According to HSE06, a Pb atom occupying a Ge lattice site (PbGe) in orthorhombic Na2Ga2GeS6 in #43 (1 in every 4 substituted) has an a-axis lattice constant of 12.62 angstrom, a b of 23.11 angstrom, a unit-cell parameter c of 7.414 angstrom, an average distance from the dopant site to its 4 nearest neighbors of 2.476 angstrom and an atomic volume change ΔΩ/Ω_0 of 1.824 %.

At the PBEsol level, a (001)-oriented slab of InI2 (around 11 Å in thickness) shows an a-axis lattice constant of 8.310 angstrom, a b of 10.77 angstrom, a mean nearest-neighbour distance of 2.834 angstrom and a thickness between the outermost atoms of 9.924 angstrom.

According to r²SCAN, tetragonal Ba3LaAu4 in #123 has an a-axis lattice constant of 3.927 angstrom and a unit-cell parameter c of 15.79 angstrom.

At the r²SCAN level, monoclinic LaPt2PdSi2 in #12 shows an a-axis lattice constant of 7.296 angstrom, a b of 4.213 angstrom and a unit-cell parameter c of 7.063 angstrom.

At the r²SCAN level, Sc3Rh4Ga in R-3m shows an a-axis lattice constant of 4.457 angstrom and a unit-cell parameter c of 21.84 angstrom.

According to PBEsol, a vanadium atom occupying a Cr lattice site in tetragonal CrMn2Ni in #123 (1 in every 8 substituted) (remark: doubtful) has an a-axis lattice constant of 2.893 angstrom, a unit-cell parameter c of 5.452 angstrom, an average distance from the dopant site to its 14 nearest neighbors of 2.622 angstrom and an atomic volume change ΔΩ/Ω_0 of 0.547 %.

At the r²SCAN level, Cu2C3S3 in P-1 shows an a-axis lattice constant of 3.884 angstrom, a b of 8.232 angstrom and a unit-cell parameter c of 8.319 angstrom.

At the r²SCAN level, hexagonal Y3Ag3Si2Ge in #189 shows an a-axis lattice constant of 7.067 angstrom, a unit-cell parameter c of 4.214 angstrom, a calculated density of 6.552 g/cm3, a mean nearest-neighbour distance of 2.772 angstrom and a mean Ag–neighbor distance (12 nearest neighbors) of 3.061 angstrom.

According to r²SCAN, trigonal In2AlGa5As6Sb2 in #156 (long dopant–dopant distance) has an a-axis lattice constant of 8.324 angstrom, a unit-cell parameter c of 13.74 angstrom and a minimum distance between the two aluminum atoms of 6.809 angstrom.

At the r²SCAN level, trigonal NbWIrO9 in #143 shows an a-axis lattice constant of 5.376 angstrom and a unit-cell parameter c of 6.632 angstrom.

According to r²SCAN, Sr substituting for Ba in BaPd2InAl in Cmme (1 in 6) has an a-axis lattice constant of 6.519 angstrom, a b of 6.540 angstrom, a unit-cell parameter c of 10.61 angstrom, an average distance from the dopant site to its 17 nearest neighbors of 3.491 angstrom and an atomic volume change ΔΩ/Ω_0 of -0.977 %.

At the r²SCAN level, Zr substituting for Hf in Hf2Mo3Si in P63/mmc (8.33% Zr) shows an a-axis lattice constant of 5.260 angstrom, a unit-cell parameter c of 8.606 angstrom, an average distance from the dopant site to its 16 nearest neighbors of 3.122 angstrom and an atomic volume change ΔΩ/Ω_0 of 0.122 %.